| compound | space group | functional | remark | energy of formation [eV/atom] |
|---|---|---|---|---|
| C3Sn3Si2 | Cm, No. 8 | GGA-PBEsol | - | 0.58 |
| MgIr2In | Fm-3m, No. 225 | HSE | doubtful: it includes the strain energy of another functional's geometry | -0.39 |